Relaxed structures from a DFT study of a Si vacancy near the interface of SiO2 on relaxed Si0.5Ge0.5(001)

They can include metastable forms and reference structures, such as a clean host or a free molecule. Learned potentials proposed many of the starting structures, and made any amorphous part.

A periodic cell (Ge94H8O144Si177, charge +1, net moment 1 μB), relaxed in HSE06:
423
Lattice="11.1006 11.1006 0 -11.1006 11.1006 0 0.0499 0.6202 30.3851" pbc="T T T"
O -0.612 5.449 0.09
O -0.652 16.679 0.15
O -0.224 0.303 0.317
O -0.138 11.478 0.321
O 5.36 9.193 0.425
O -5.879 9.359 0.444
Ge 1.696 7.301 0.48
O 3.525 10.961 0.461
Ge 6.616 12.279 0.518
Ge 1.663 18.467 0.498
Ge -4.257 12.425 0.55
Si 4.702 4.818 0.718
Si -4.456 6.339 0.727
Si 4.699 15.933 0.708
Si 9.826 10.224 0.765
Si -1.126 10.267 0.804
Si 0.97 12.589 0.797
Si -4.472 17.423 0.762
Si -1.524 4.395 0.923
Si -1.556 15.59 0.941
Si 0.978 1.171 0.97
Si 5.84 8.316 1.726
Si -5.288 8.36 1.708
Si 2.711 11.445 1.829
Si 2.852 5.739 1.901
Ge 0.135 8.561 1.927
Ge 5.621 14.067 1.908
Si 2.847 16.887 1.873
Ge 0.02 19.665 1.913
O -9.292 11.251 1.981
Si 8.192 11.274 2.04
Ge -5.522 14.059 1.951
Ge -0.048 2.947 2.096
Si -2.786 11.266 2.082
Ge -0.099 14.166 2.11
Si -2.854 5.672 2.305
Si -2.903 16.775 2.346
Ge 4.222 7.201 3.235
Ge -6.913 7.274 3.205
Si -9.783 10.122 3.168
Si 1.465 4.361 3.307
Si -4.117 9.774 3.286
Si 6.959 9.758 3.307
Si 1.548 9.911 3.296
Ge 4.117 12.734 3.289
Si 1.466 15.521 3.31
Ge -1.353 7.202 3.357
Ge -6.934 12.711 3.385
Ge -1.396 18.306 3.391
Ge -1.466 12.719 3.486
Ge 9.54 12.714 3.453
Si 6.92 15.334 3.521
Si -4.154 15.284 3.564
Si -8.294 8.753 4.551
Ge 5.52 11.213 4.64
Ge -0.062 0.185 4.742
Si 2.791 3.022 4.743
Ge 0.041 5.717 4.708
Ge 5.503 5.698 4.738
Ge -5.604 5.761 4.702
Si 2.855 8.55 4.709
Ge -5.514 11.211 4.679
Ge 0.063 11.241 4.7
Si 2.787 14.136 4.713
Ge 0.044 16.861 4.719
Si -2.725 8.553 4.758
Si 8.34 8.558 4.79
Si -2.817 2.977 4.91
Si -2.762 14.051 4.942
Ge 1.466 18.358 6.012
Ge 1.411 1.59 6.1
Si -1.381 4.375 6.144
Ge -4.112 7.116 6.098
Ge 1.463 7.134 6.091
Si -6.956 9.936 6.089
Si -1.368 9.916 6.124
Si 4.153 9.911 6.114
Ge 6.913 12.597 6.149
Ge 1.442 12.696 6.098
Si 4.109 15.505 6.115
Ge -4.118 18.192 6.119
Si 4.113 4.371 6.161
Si 9.681 9.92 6.163
Ge -4.134 12.595 6.194
Si -1.355 15.492 6.159
Ge 0.024 3.003 7.516
Si -2.759 5.717 7.513
Si 2.767 5.725 7.534
Ge 0.033 8.538 7.503
Ge 5.568 8.548 7.492
Ge -5.54 8.558 7.467
Si -2.726 11.227 7.547
Si -8.317 11.276 7.493
Si 2.792 11.267 7.498
Si 8.32 11.254 7.545
Ge -5.558 14.08 7.514
Ge 0.04 14.099 7.513
Ge 5.528 14.103 7.488
Si -2.753 16.811 7.529
Si 2.761 16.888 7.463
Ge 0.025 19.665 7.506
Si -4.12 4.338 8.88
Si 1.422 4.355 8.909
Ge -6.951 7.146 8.869
Ge -1.407 7.131 8.9
Ge 4.149 7.138 8.889
Si -9.657 9.913 8.9
Si -4.123 9.889 8.888
Si 1.442 9.904 8.896
Si 6.97 9.892 8.904
Ge -6.972 12.678 8.912
Ge -1.377 12.676 8.903
Ge 4.13 12.691 8.9
Ge 9.702 12.68 8.897
Si -4.111 15.43 8.896
Si 1.434 15.491 8.869
Ge -1.399 18.235 8.902
Si -2.754 2.987 10.277
Si 2.782 3.003 10.291
Ge -0.004 5.692 10.288
Si -8.304 8.537 10.284
Si -2.791 8.536 10.276
Si 2.791 8.535 10.289
Si 8.314 8.541 10.279
Ge -5.517 11.267 10.284
Ge 0.041 11.263 10.301
Ge 5.574 11.277 10.286
Si -2.745 14.075 10.281
Si 2.783 14.125 10.269
Ge -5.54 16.806 10.264
Ge 0.004 16.792 10.282
Ge 5.558 16.814 10.254
Ge 0.033 22.373 10.297
Si -1.421 9.892 11.631
Si -1.417 20.996 11.632
Si -1.41 4.328 11.682
Ge -4.142 7.119 11.674
Ge 1.434 7.086 11.667
Si -6.929 9.897 11.654
Si 4.162 9.902 11.652
Ge -9.655 12.708 11.706
Ge -4.094 12.688 11.694
Ge 1.451 12.716 11.691
Ge 7.003 12.694 11.689
Si -1.402 15.423 11.676
Si -6.954 15.459 11.662
Si 4.147 15.466 11.652
Ge -4.14 18.218 11.673
Ge 1.44 18.187 11.663
Si -2.784 5.686 13.036
Ge -0.039 8.494 12.986
Si -8.251 11.274 13.032
Si 2.844 11.278 13.03
Ge 5.592 14.166 13.049
Si -2.786 16.777 13.027
Ge -0.037 19.594 12.983
Ge 0.02 3.018 13.117
Si 2.774 5.657 13.084
Ge -5.57 8.521 13.085
Ge 5.522 8.521 13.075
Si -2.729 11.246 13.059
Si 8.372 11.252 13.052
Ge 0.023 14.113 13.112
Ge -5.507 14.159 13.054
Si 2.778 16.759 13.082
Si 1.391 9.888 14.263
Si 1.393 20.99 14.259
Ge -1.391 7.019 14.419
Si -4.07 9.849 14.415
Si 7.025 9.85 14.394
Ge -6.841 12.69 14.428
Ge 4.254 12.695 14.418
Ge -1.397 18.111 14.404
Ge 4.061 7.108 14.474
Ge -1.395 12.676 14.476
Ge 9.701 12.681 14.475
Si -4.16 15.549 14.504
Si 6.94 15.555 14.501
Ge 4.069 18.206 14.475
Si 1.452 4.331 14.562
Si 1.453 15.427 14.556
Si 2.601 8.53 15.742
Si 2.608 19.634 15.73
Si -2.719 8.47 15.782
Ge -5.383 11.247 15.813
Ge 0.087 11.21 15.767
Ge 5.713 11.247 15.79
Si -2.783 14.132 15.805
Si 8.315 14.141 15.802
Si -2.735 19.563 15.755
Ge 0.084 22.313 15.761
Si -8.276 13.978 15.888
Si 2.823 13.974 15.887
Ge 0.047 5.747 15.971
Ge 5.513 5.843 15.955
Ge 0.041 16.84 15.954
Ge 5.522 16.944 15.959
Ge -7.355 10.265 16.86
Ge 3.752 10.266 16.85
Si -0.926 20.502 16.928
Si -0.908 9.411 16.965
Si -9.089 11.958 16.954
Si 2.015 11.953 16.959
Si 0.819 7.75 17.132
Si 7.126 12.664 17.143
Si 0.811 18.854 17.083
Si -3.964 12.667 17.169
Si -6.876 15.359 17.239
Si 4.228 15.355 17.229
Ge -1.274 4.149 17.322
Si -4.14 7.31 17.277
Si 6.949 7.312 17.267
Ge -1.274 15.246 17.319
H -0.286 3.069 17.783
H -0.283 14.172 17.786
O -2.753 12.036 18.108
O 8.349 12.021 18.058
O -3.428 6.2 18.219
O -3.438 17.292 18.194
O -4.723 8.437 18.33
O 6.369 8.424 18.335
H -7.169 9.879 18.323
H 3.948 9.884 18.312
O 3.3 5.062 18.376
Si -5.618 13.731 18.404
Si 5.478 13.72 18.394
O 3.298 16.168 18.355
O -1.304 9.863 18.501
O -1.353 20.917 18.466
O 1.82 11.836 18.618
O -9.286 11.862 18.612
O 1.023 18.749 18.732
O 1.032 7.632 18.785
O -6.778 12.629 18.773
O 4.315 12.631 18.789
Si -2.292 5.432 19.067
Si -2.305 16.536 19.053
Si -2.2 10.999 19.218
Si 8.878 10.979 19.172
O 0.892 5.15 19.504
Si -8.2 12.628 19.538
Si 2.885 12.635 19.541
O 0.89 16.271 19.481
Si 2.384 4.569 19.62
O 2.234 14.092 19.595
Si 2.373 15.669 19.588
O -1.269 17.658 19.617
O 2.275 2.99 19.655
O -1.259 6.547 19.651
Si -4.541 9.062 19.813
Si 6.524 9.081 19.807
O 7.548 10.325 19.828
O -5.011 14.218 19.826
O 6.113 14.206 19.802
Si 0.331 17.753 19.802
Si 0.339 6.629 19.856
O -3.51 10.298 19.861
O -3.006 4.717 20.34
O 5.065 9.58 20.332
O 9.835 11.724 20.262
O -1.279 11.757 20.331
O -3.033 15.849 20.335
O -5.98 9.581 20.373
O -4.017 7.931 20.866
O 7.054 7.999 20.908
Si -4.455 15.296 20.871
Si 6.661 15.277 20.857
O 5.571 16.468 20.946
O 2.962 5.012 21.047
O -7.92 12.059 21.006
O 3.152 12.121 21.033
O 2.979 16.075 21.018
O -5.561 16.463 21.01
O 3.868 18.495 21.099
O 3.895 7.407 21.238
O 0.695 18.159 21.315
O 0.692 6.995 21.387
Si -6.771 8.861 21.595
Si 4.303 8.921 21.61
Si 4.179 16.979 21.563
Si 4.161 5.874 21.658
Si 10.418 11.331 21.724
Si -0.697 11.391 21.804
O -1.145 20.903 21.938
O 2.993 9.743 22.041
O -1.108 9.85 22.02
O -10.183 11.362 21.976
O -8.036 9.715 22.1
O 0.902 11.467 22.055
Si -8.59 11.238 22.208
Si 2.497 11.278 22.232
O -4.249 14.547 22.276
O 6.826 14.509 22.256
Si -4.23 7.907 22.473
Si 6.822 8.026 22.513
O -5.673 8.602 22.78
O 5.425 8.816 22.797
O 9.737 12.281 22.824
O -1.411 12.32 22.906
Si 0.524 17.904 22.893
O -4.117 6.403 23.041
Si 0.534 6.807 22.981
O -4.323 17.624 23.087
O -3.11 8.738 23.237
O 4.187 16.863 23.175
O 4.097 5.686 23.266
O 8.01 8.746 23.294
Si -1.552 9.059 23.34
O -0.087 16.457 23.266
Si -1.527 20.158 23.306
O -0.004 5.361 23.445
O -0.576 7.819 23.525
O -0.55 18.92 23.499
O -8.113 11.819 23.643
O 3.048 11.76 23.672
O 1.931 18.1 23.653
O 1.929 7.05 23.753
Si 6.533 14.09 23.781
Si -4.611 14.162 23.795
O 5.119 13.345 23.936
O -6.027 13.403 23.903
O -1.416 3.408 24.093
Si 9.229 12.99 24.17
Si -1.914 13.027 24.26
O 7.62 12.992 24.251
O -3.522 13.095 24.316
O -1.351 14.512 24.27
Si 3.189 17.373 24.341
Si -3.876 5.848 24.546
Si 3.161 6.28 24.452
Si -1.023 16.044 24.519
Si -3.97 17.026 24.549
Si -0.987 4.844 24.615
O -1.318 21.079 24.575
O -1.452 9.929 24.658
Si 4.016 12.493 24.741
Si -7.138 12.555 24.699
O -4.594 15.534 24.669
O 6.601 15.457 24.664
O -2.369 16.922 24.651
O -2.289 5.782 24.824
O 2.743 16.108 25.218
O 3.972 7.357 25.333
O 3.941 18.434 25.293
O 2.692 5.073 25.419
O 9.831 12.328 25.522
O -4.56 6.907 25.572
O -1.41 12.292 25.609
O 3.117 13.545 25.561
O -8.006 13.588 25.579
O -6.451 11.497 25.743
O -4.551 18.057 25.663
Si 10.248 10.803 25.832
O 4.681 11.487 25.835
Si -0.972 10.772 25.897
O -0.233 16.216 25.911
O -0.236 4.703 26.038
O 0.634 10.657 26.049
O 0.753 21.756 26.029
Si -5.892 7.514 26.271
Si 3.163 14.976 26.275
Si 3.163 3.874 26.388
Si 5.203 7.557 26.359
O -5.814 9.094 26.648
O 5.25 9.115 26.794
O 4.596 15.293 26.947
Si -6.557 10.48 26.989
O -6.458 15.268 26.966
Si 4.487 10.511 27.123
O -1.65 10.167 27.24
O 9.533 10.204 27.154
O 2.895 10.277 27.321
O -8.106 10.296 27.405
Si 1.428 10.898 27.439
Si -9.61 10.874 27.451
O 2.145 14.952 27.501
Si -0.486 16.132 27.492
Si -0.423 4.873 27.624
O 2.29 3.751 27.733
O 4.981 6.682 27.703
O 1.367 12.469 27.746
O 5.009 17.798 27.65
O -9.681 12.438 27.763
O -1.935 5.384 27.919
O -1.984 16.644 27.852
O -0.299 14.607 28.045
O 0.597 6.03 28.145
Si -5.922 16.237 28.136
Si 5.163 16.249 28.111
O 0.582 17.123 28.211
Si 1.174 13.96 28.291
O -4.38 15.795 28.317
O 6.7 15.784 28.293
O -0.112 3.476 28.429
O -5.835 11.092 28.369
Si 1.339 2.735 28.536
O 4.997 11.136 28.547
Si -0.939 20.767 28.538
Si -0.947 9.649 28.596
O 0.607 10.128 28.606
O 0.637 21.206 28.587
O -0.899 19.176 28.717
O -0.901 8.056 28.779
Si -3.118 5.333 29.012
Si -3.109 16.508 28.995
Si 0.184 6.997 29.382
Si 0.168 18.147 29.395
O 4.4 16.124 29.532
O -3.627 6.767 29.635
H -3.588 13.485 29.615
O -6.684 16.067 29.555
O 9.28 10.297 29.731
H 7.392 13.388 29.657
O -3.644 17.903 29.664
O -1.775 10.302 29.824
O 1.569 13.969 29.85
Si -5.475 11.232 29.917
O 1.836 2.421 30.065
O -2.562 4.4 30.23
Si 5.034 11.262 30.184
O -2.505 15.56 30.183
H 2.781 8.909 30.332
H 2.737 20.107 30.379

A periodic cell (Ge94H8O144Si177), relaxed in HSE06:
423
Lattice="11.1006 11.1006 0 -11.1006 11.1006 0 0.0499 0.6202 30.3851" pbc="T T T"
H 2.734 8.349 0.021
O -0.589 5.535 0.174
O -0.732 16.652 0.203
O -8.082 11.45 0.275
O 5.406 9.166 0.425
O -10.779 11.23 0.386
O -0.18 11.459 0.352
Ge 1.698 7.349 0.529
O 3.595 10.968 0.451
Ge -4.722 12.239 0.547
Ge 6.73 12.244 0.53
Si -9.535 12.268 0.474
Ge 1.698 18.398 0.534
Si -4.487 6.384 0.746
O -6.35 9.41 0.709
Si 4.732 15.898 0.736
Si 4.65 4.766 0.751
Si -1.225 10.28 0.802
Si 0.949 12.56 0.786
Si -4.495 17.352 0.802
Si -1.421 4.332 0.879
Si 10.171 10.273 0.862
Si -1.62 15.513 0.943
Si 5.89 8.291 1.728
Si -5.47 8.416 1.715
Si 2.729 11.431 1.797
Ge 0.254 2.804 1.932
Si 2.859 5.771 1.929
Ge 0.075 8.58 1.938
Ge 5.678 14.021 1.913
Si 2.861 16.806 1.911
Si -2.982 11.27 1.984
Si 8.397 11.281 2.019
Ge -5.748 13.918 2.005
Ge -0.137 14.113 2.118
Ge 0.293 19.729 2.068
Si -2.832 5.603 2.27
Si -2.93 16.696 2.385
Si 1.504 4.337 3.3
Ge -6.9 7.169 3.275
Ge -1.369 7.157 3.349
Ge 4.25 7.216 3.254
Si -4.181 9.742 3.276
Si 7.086 9.749 3.255
Si 1.53 9.91 3.28
Ge 4.145 12.697 3.274
Si 1.453 15.449 3.319
Ge -1.331 1.599 3.398
Ge -7.273 12.416 3.423
Ge -1.575 12.658 3.424
Ge -1.325 18.268 3.396
Si -9.416 10.094 3.505
Si 6.98 15.276 3.529
Si -4.281 15.209 3.574
Ge 5.589 11.174 4.592
Ge -5.563 5.673 4.729
Ge 0.046 5.68 4.688
Si -2.763 8.513 4.732
Si 2.854 8.554 4.697
Ge -5.591 11.138 4.694
Ge 0.009 11.227 4.663
Si 2.796 14.076 4.711
Ge 0.05 16.786 4.745
Ge 0.036 0.137 4.804
Si 2.748 2.965 4.789
Ge 5.488 5.686 4.765
Si -8.215 8.542 4.784
Si 8.389 8.516 4.784
Si -2.683 2.927 4.856
Si -2.821 14.003 4.92
Ge -4.103 7.072 6.114
Ge 1.473 7.107 6.069
Si -1.389 9.873 6.097
Si 4.188 9.898 6.084
Ge 1.42 12.65 6.076
Ge 6.997 12.561 6.092
Si -1.388 15.429 6.149
Si 4.129 15.431 6.124
Ge -4.103 18.169 6.117
Ge 1.459 18.215 6.123
Ge 1.4 1.583 6.204
Si 4.111 4.325 6.17
Si -1.349 4.352 6.158
Si -6.908 9.85 6.207
Si 9.719 9.871 6.176
Ge -4.185 12.546 6.181
Si -2.742 5.684 7.52
Si 2.762 5.692 7.529
Ge -5.49 8.492 7.545
Ge 0.032 8.509 7.48
Ge 5.58 8.527 7.483
Si -8.3 11.238 7.54
Si -2.746 11.186 7.528
Si 2.804 11.239 7.47
Si 8.347 11.214 7.542
Ge -5.556 14.049 7.53
Ge 5.584 14.044 7.462
Ge 0.033 14.057 7.505
Si -2.75 16.779 7.528
Si 2.791 16.783 7.521
Ge 0.041 19.615 7.54
Ge 0.011 2.992 7.581
Si -4.105 4.3 8.881
Si 1.428 4.343 8.939
Ge -1.392 7.107 8.902
Ge 4.157 7.11 8.875
Si -9.65 9.876 8.93
Si -4.092 9.854 8.925
Si 1.454 9.873 8.874
Si 6.98 9.867 8.901
Ge -1.388 12.636 8.888
Ge 9.694 12.647 8.924
Ge -6.96 12.652 8.942
Ge 4.154 12.655 8.876
Si -4.107 15.404 8.902
Si 1.433 15.42 8.894
Ge -1.4 18.197 8.917
Ge 4.16 18.189 8.903
Si 2.792 2.984 10.31
Ge 0.002 5.68 10.308
Si -2.762 8.506 10.3
Si 2.8 8.511 10.28
Si 8.319 8.516 10.284
Ge -5.498 11.241 10.3
Ge 0.049 11.234 10.286
Ge 5.583 11.25 10.284
Si -2.735 14.05 10.281
Si 2.804 14.074 10.272
Si 8.346 14.058 10.295
Ge -5.533 16.788 10.266
Ge 0.014 16.758 10.288
Ge 5.573 16.764 10.272
Si 2.809 19.6 10.3
Ge 0.036 22.344 10.313
Si -1.398 9.873 11.642
Si -1.418 20.973 11.644
Si -1.407 4.306 11.691
Ge -4.131 7.087 11.679
Ge 1.445 7.074 11.674
Si -6.919 9.872 11.659
Si 4.17 9.88 11.65
Ge -9.651 12.686 11.714
Ge -4.08 12.669 11.702
Ge 1.46 12.682 11.688
Ge 6.998 12.672 11.702
Si -6.944 15.445 11.67
Si -1.395 15.401 11.682
Si 4.151 15.429 11.665
Ge -4.135 18.202 11.678
Ge 1.443 18.158 11.671
Si -2.783 5.66 13.047
Ge -0.021 8.482 12.999
Si -8.24 11.254 13.033
Si 2.856 11.258 13.033
Si -2.772 16.769 13.033
Ge -0.026 19.576 12.986
Ge 0.026 3 13.123
Si 2.783 5.645 13.088
Ge -5.56 8.498 13.082
Ge 5.535 8.51 13.081
Si -2.711 11.233 13.064
Si 8.372 11.236 13.062
Ge -5.492 14.146 13.057
Ge 0.038 14.095 13.111
Ge 5.593 14.14 13.069
Si 2.782 16.734 13.088
Si 1.402 9.885 14.268
Si 1.402 20.977 14.26
Ge -1.387 7.002 14.414
Si -4.062 9.832 14.405
Si 7.029 9.844 14.413
Ge -6.832 12.676 14.423
Ge 4.258 12.675 14.44
Ge -1.381 18.106 14.415
Ge 4.071 7.1 14.471
Ge -1.385 12.673 14.482
Ge 9.704 12.67 14.482
Si -4.15 15.544 14.503
Si 6.936 15.537 14.518
Ge 4.067 18.195 14.47
Si 1.46 4.315 14.563
Si 1.457 15.413 14.567
Si 2.618 8.531 15.733
Si 2.614 19.625 15.735
Si -2.715 8.456 15.772
Ge -5.373 11.232 15.8
Ge 0.098 11.211 15.77
Ge 5.718 11.234 15.824
Si -2.773 14.139 15.809
Si 8.315 14.123 15.816
Si -2.706 19.57 15.765
Ge 0.103 22.311 15.759
Ge 5.524 5.838 15.948
Si -8.261 13.965 15.887
Si 2.827 13.966 15.901
Ge 0.052 5.734 15.961
Ge 0.053 16.839 15.97
Ge 5.509 16.942 15.962
Si -0.913 9.412 16.948
Ge -7.343 10.259 16.854
Ge 3.747 10.26 16.873
Si -9.073 11.952 16.966
Si 2.017 11.953 16.979
Si -0.901 20.52 16.953
Si 0.82 7.757 17.08
Si -3.965 12.663 17.148
Si 0.824 18.856 17.107
Si 6.959 7.322 17.241
Si 7.124 12.665 17.179
Si -6.87 15.359 17.232
Si 4.209 15.371 17.247
Ge -1.277 4.15 17.322
Si -4.15 7.314 17.266
Ge -1.278 15.263 17.338
H -0.295 3.075 17.806
H -0.292 14.193 17.826
O -2.735 12.048 18.076
O 8.332 12.044 18.13
O -3.469 6.186 18.209
O -3.444 17.323 18.203
O 3.273 5.069 18.338
O -4.713 8.456 18.314
O 6.372 8.476 18.265
H -7.157 9.876 18.315
H 3.925 9.873 18.335
Si -5.609 13.731 18.398
Si 5.476 13.751 18.411
O 3.254 16.173 18.362
O -1.312 9.86 18.487
O -1.278 20.991 18.49
O -9.268 11.85 18.625
O 1.819 11.856 18.638
O 1.042 7.659 18.728
O -6.78 12.659 18.814
O 4.304 12.673 18.809
O 1.041 18.765 18.757
Si -2.305 5.452 19.047
Si -2.302 16.578 19.062
Si -2.193 11.015 19.194
Si 8.914 11.006 19.223
O 0.855 5.183 19.461
O 2.223 3.01 19.612
Si 2.341 4.588 19.574
O -1.28 6.6 19.579
Si -8.215 12.657 19.555
Si 2.874 12.667 19.562
O 2.202 14.115 19.632
Si 2.353 15.693 19.623
O 0.876 16.315 19.572
O -1.272 17.712 19.616
Si 0.319 6.675 19.787
Si -4.559 9.112 19.786
Si 6.549 9.073 19.759
O -3.523 10.344 19.832
O -4.921 14.202 19.787
O 6.129 14.234 19.813
Si 0.322 17.809 19.849
O 7.622 10.268 19.862
O -2.999 4.761 20.345
O -6.014 9.63 20.303
O 5.122 9.639 20.304
O -1.257 11.776 20.296
O 9.825 11.775 20.341
O -3.02 15.894 20.349
O 7.007 7.892 20.784
Si -4.445 15.307 20.843
O -4.053 8.012 20.876
Si 6.661 15.329 20.854
O -5.596 16.44 20.893
O 5.565 16.513 20.924
O 2.922 5.042 20.999
O 3.888 7.444 21.01
O 3.161 12.147 21.049
O 2.993 16.1 21.037
O -7.954 12.15 21.05
O 3.876 18.53 21.075
O 0.669 7.092 21.3
O 0.637 18.278 21.36
Si 4.145 5.931 21.515
Si -6.818 8.925 21.528
Si 4.327 8.914 21.521
Si 4.184 17.024 21.568
Si -0.677 11.405 21.77
Si 10.401 11.438 21.825
O -8.131 9.736 21.966
O 3.048 9.746 22.018
O -1.169 9.888 21.984
O 0.924 11.405 22.024
O -10.197 11.469 22.064
O -1.168 21.025 22.076
Si -8.602 11.268 22.227
Si 2.521 11.268 22.23
O -4.258 14.561 22.25
O 6.816 14.601 22.273
Si 6.813 7.875 22.393
Si -4.304 8.033 22.478
O 5.428 8.679 22.709
O -5.736 8.765 22.743
Si 0.474 6.853 22.878
O -1.328 12.378 22.871
O 9.729 12.405 22.919
O -4.311 17.482 22.985
Si 0.519 18.04 22.952
O 4.13 5.885 23.124
O -4.279 6.535 23.051
O 8.034 8.552 23.126
O -0.119 5.396 23.241
O 4.179 16.927 23.179
O -3.163 8.825 23.256
Si -1.594 9.105 23.315
O -0.143 16.61 23.29
Si -1.6 20.192 23.371
O -0.642 7.841 23.458
O -0.456 19.113 23.638
O 1.864 7.088 23.656
O -8.017 11.684 23.677
O 3.051 11.754 23.678
O 1.95 18.161 23.671
O -5.908 13.23 23.849
Si -4.577 14.122 23.764
Si 6.476 14.2 23.794
O 5.11 13.362 23.909
Si -1.802 13.073 24.243
Si 3.155 6.385 24.313
Si 9.217 13.081 24.289
O -3.405 13.159 24.294
O 7.617 13.194 24.308
O -1.202 14.544 24.267
O -1.249 3.433 24.367
Si 3.207 17.441 24.367
Si -1.017 4.994 24.526
Si -3.997 5.952 24.535
Si -1.026 16.1 24.541
Si -4.031 16.971 24.498
O -1.418 9.967 24.626
O -4.677 15.488 24.647
O -2.405 5.8 24.655
O 9.3 9.959 24.687
Si -7.042 12.473 24.706
Si 4.011 12.52 24.738
O 6.434 15.578 24.659
O -2.437 16.867 24.671
O 2.775 5.085 25.163
O 2.777 16.17 25.248
O 3.894 7.447 25.274
O 3.953 18.511 25.312
O -7.932 13.609 25.405
O 6.457 6.948 25.545
O 3.112 13.591 25.532
O -4.577 7.014 25.622
O -1.307 12.315 25.581
O 9.651 12.295 25.631
O 4.688 11.531 25.843
O -0.219 5.278 25.891
Si 9.966 10.741 25.89
Si -0.916 10.782 25.876
O -6.398 11.548 25.886
O -0.256 16.318 25.936
O 0.47 21.611 25.894
O 0.688 10.63 26.031
Si 3.152 3.908 26.177
Si 5.147 7.576 26.291
Si 3.167 15.007 26.285
Si -5.921 7.594 26.351
O 5.251 9.129 26.746
O -5.89 9.147 26.829
O -6.578 15.273 26.981
O 4.597 15.271 26.982
O -8.3 10.258 27.056
Si -6.708 10.526 27.122
Si 4.517 10.531 27.122
O -1.603 10.176 27.21
Si -9.771 10.845 27.224
O 2.012 3.831 27.276
O 9.372 10.181 27.286
O 2.929 10.314 27.348
Si 1.452 10.915 27.43
Si -0.499 5.088 27.461
O -9.886 12.433 27.458
O 2.128 14.977 27.494
Si -0.526 16.161 27.512
O 4.925 6.687 27.625
O 1.36 12.494 27.686
O 4.969 17.788 27.672
O -1.99 5.615 27.828
O -0.382 3.521 27.919
O -2.036 16.635 27.864
O -0.321 14.618 28.007
Si 1.074 2.813 28.062
Si 5.169 16.245 28.132
Si -5.995 16.253 28.118
O 0.598 6.005 28.23
Si 1.15 13.972 28.264
O -4.45 15.801 28.274
O 6.719 15.817 28.291
O 0.527 17.133 28.275
O 5.067 11.124 28.545
O 0.624 21.198 28.468
Si -0.922 9.669 28.585
O 0.629 10.169 28.606
O -6.432 11.11 28.632
Si -0.939 20.774 28.603
O -0.847 8.079 28.774
O -0.938 19.19 28.83
Si -3.103 5.415 28.979
Si -3.171 16.459 28.996
Si 0.215 7.027 29.427
Si 0.117 18.131 29.485
O 1.567 2.786 29.586
O 4.369 5.019 29.553
O 4.423 16.094 29.559
O -3.656 6.804 29.655
H -4.047 13.43 29.662
H 7.441 13.41 29.655
O -3.699 17.845 29.689
O -1.778 10.301 29.791
O 1.519 13.945 29.828
O 9.489 10.386 29.875
O -2.444 4.44 30.113
Si 5.107 11.245 30.188
O -2.557 15.495 30.166
Si -6.543 11.427 30.26
H 2.782 19.933 30.275
